DFT results

We ran PET-OMat-S (machine-learned potential) on CrMoNi₁₀ (I4/mmm) and found that its volume per atom is 11.2 Å3/atom.